{"formula": "O₄PtRu", "sg": "No. 14", "xc": "DFT-PBEsol", "lowest optical phonon at the zone centre (negative if imaginary) [cm⁻¹]": 105.4}
{"formula": "InGaSeTe", "sg": "P63mc", "xc": "rVV10", "lowest optical phonon at the zone centre (negative if imaginary) [cm⁻¹]": 16.22}
{"formula": "CaMgYZn", "sg": "P4mm", "xc": "DFT-PBEsol", "lowest optical phonon at the zone centre (negative if imaginary) [cm⁻¹]": 116.3}
{"formula": "Ca₆GaZn₅", "sg": "No. 65", "xc": "PET-OMat-S (machine-learned potential)", "lowest optical phonon at the zone centre (negative if imaginary) [cm⁻¹]": 54.08}